compound & space group & case & theory & result & observed \\
\hline
Ba2SrTi3O9 & Pmm2 & - & PBE & cell length a 3.964 angstrom; unit-cell parameter b 11.89 angstrom; lattice constant c 4.135 angstrom; density 5.536 g/cm3; mean nearest-neighbour (NN) spacing 2.075 angstrom; shortest center-to-vertex distance in the Ba coordination polyhedron 2.793 angstrom & - \\
rhombohedral LiPO3 & R3m, no. 160 & - & PBE+D3(BJ) & calculated E_g 3.2 eV & - \\
MgZnSSe & Pmm2 & -1% uniaxial strain along [001] & GLLB-SC & electron effective mass 0.22 m_e & - \\
trigonal PtNi2Fe3 & P3m1, no. 156 & - & EAM (force field) & elastic stiffness coefficient c44 54.27 GPa & - \\
CdHgSTe & Pmm2 & +1% biaxial strain in the (001) plane & PET-MAD-S 1.6 (machine-learned potential) & average volume per atom 30 Å³ per atom & - \\
Ag2Ni3Sn2 & C2/m & +1.5% uniaxial strain along [010], other dimensions held & PBE & DOS within ~0.2 eV of E_F 0.648 states/eV per atom; elastic strain energy 1.378 meV per atom; uniaxial tensile stress (negative in compression) 1.704 GPa & - \\
rhombohedral SrAl2TiO6 & R32, no. 155 & 6 GPa & PBEsol & hole effective mass (harmonic mean over directions) 1.319 m_e & - \\
tetragonal KCrF3 & - & - & vdW-DF-C09 & total magnetic moment per atom 0.8 μB per atom & - \\
tetragonal PrBi2O4I & P4/mmm, no. 123 & 16 GPa & r2SCAN & DOS within ~0.2 eV of E_F 0.176 states/eV per atom; spin polarisation of the electronic states near the Fermi level 86.63 %; maximum local spin moment 1.733 μB & - \\
SnSi3O8 & C2/m & +0.5% biaxial strain in the (100) plane & WC & average volume per atom 9 Å³ per atom & - \\
rock-salt BP & - & - & GFN1-xTB (tight binding) & bulk modulus B 167 GPa & BP (F-43m): bulk modulus 172 GPa \\
HfPtS4 & P2/m & +1.6% biaxial strain in the (001) plane, other dimensions held & MACE-MPA-0+D3(BJ) (machine-learned potential) & elastic strain energy 4.133 meV per atom; average in-plane stress (tensile positive) 1.990 GPa & - \\